Calculated properties

## In/Nb co-substituted Pca2₁ HfO2 (In on 6.25% of cation sites, Nb on 6.25% of cation sites), fully relaxed at zero stress, one Hf28In2Nb2O64 special quasirandom structure, uniform switching path that exchanges the polar and spacer layers
r2SCAN+rVV10 results
mean distance moved by the anions relative to the cations: 0.573 Å
average dynamical charge per anion along the switching path: -1.96 e